| formula | symmetry | system | method | remark | result |
|---|---|---|---|---|---|
| WCo5Pd2 | Fmmm | - | MACE-MPA-0 (machine-learned potential) | - | min. optical phonon freq. at Γ (imag. as negative) 83.02 cm^-1 |
| TiCo2IrSi5 | P3m1 | - | PET-OMat-S (machine-learned potential) | - | min. optical phonon freq. at Γ (imag. as negative) 81.59 cm^-1 |
| PbMgSeTe | Pmn21 | - | PET-OMat-S (machine-learned potential) | - | min. optical phonon freq. at Γ (imag. as negative) 24.04 cm^-1 |
| Ba4Zn3Al | Pmm2 | - | PET-OMAD-S (machine-learned potential) | - | min. optical phonon freq. at Γ (imag. as negative) 27.54 cm^-1 |
| Mg2CuAlTe4 | I-42m | - | MACE-MPA-0 (machine-learned potential) | - | min. optical phonon freq. at Γ (imag. as negative) 52.31 cm^-1 |
| In5AlAs4Sb2 | P3m1 | - | PET-OMAD-S (machine-learned potential) | - | min. optical phonon freq. at Γ (imag. as negative) 24.95 cm^-1 |
| CrTa4NbC6 | P2/m | - | PBEsol | - | min. optical phonon freq. at Γ (imag. as negative) 101.6 cm^-1 |
| Pb2HfNbSe6 | P4/mmm | - | MACE-MPA-0 (machine-learned potential) | - | min. optical phonon freq. at Γ (imag. as negative) -88.45 cm^-1 |
| NbWMn2 | Fm-3m | - | MACE-MPA-0 (machine-learned potential) | - | min. optical phonon freq. at Γ (imag. as negative) 174.3 cm^-1 |
| V6CrGe | Pm-3 | - | MACE-MPA-0 (machine-learned potential) | - | min. optical phonon freq. at Γ (imag. as negative) 113.9 cm^-1 |
| MgScPdNi | F-43m | - | r2SCAN | - | min. optical phonon freq. at Γ (imag. as negative) 116.3 cm^-1 |
| BaSeI | Immm | - | PBEsol | - | min. optical phonon freq. at Γ (imag. as negative) 37.00 cm^-1 |
| Mo3S4Se2 | Cm | - | GFN1-xTB (tight binding) | doubtful: it relaxed to a cell whose proportions differ from the given one's by over 8% | min. optical phonon freq. at Γ (imag. as negative) 88.77 cm^-1 |
| K2Li2HfTe4 | C2/m | - | HISS | - | min. optical phonon freq. at Γ (imag. as negative) 59.01 cm^-1 |
| MnFe4Pd2Ni | P4/mmm | - | PET-OMat-S (machine-learned potential) | - | min. optical phonon freq. at Γ (imag. as negative) 70.54 cm^-1 |
| Hf2MnRh | P4/mmm | - | PET-OMat-S (machine-learned potential) | - | min. optical phonon freq. at Γ (imag. as negative) 82.57 cm^-1 |
| HgCdSeTe | R3m | on the lattice of HgMgSeTe | PET-OMat-S (machine-learned potential) | - | min. optical phonon freq. at Γ (imag. as negative) 18.40 cm^-1 |
| Rb2NaMnH6 | P-3m1 | - | AM05 | - | min. optical phonon freq. at Γ (imag. as negative) 62.15 cm^-1 |
| YCoGe | P63/mmc | - | PBEsol | - | min. optical phonon freq. at Γ (imag. as negative) 46.84 cm^-1 |
| Ag4Pb | R-3m | - | MACE-MPA-0 (machine-learned potential) | - | min. optical phonon freq. at Γ (imag. as negative) 22.37 cm^-1 |
| Hf3Ti3GeSi2 | P-62m | - | HSE06 | - | min. optical phonon freq. at Γ (imag. as negative) 118.1 cm^-1 |
| Mg4IrNiIn2 | P-6m2 | - | HSE06 | - | min. optical phonon freq. at Γ (imag. as negative) 66.72 cm^-1 |
| Cd6SSe2Te3 | Pm | - | PET-OMAD-S (machine-learned potential) | - | min. optical phonon freq. at Γ (imag. as negative) 24.48 cm^-1 |
| Tl2NaSbO4 | I-4 | - | PBEsol | - | min. optical phonon freq. at Γ (imag. as negative) -54.38 cm^-1; direction-averaged optical dielectric constant 4.945; long-wavelength refractive index n∞ averaged over polarisation directions 2.224 |